DFT results

| crystal | symmetry | case | functional | result |
|---|---|---|---|---|
| Ba2NH | P-3m1 | - | PBEsol | bulk modulus B0 34 GPa |
| La2Pd6B | P-3m1 | (0001)-oriented surface, 21.2 Å film | r²SCAN+SOC | theoretical bandgap 0.0 eV |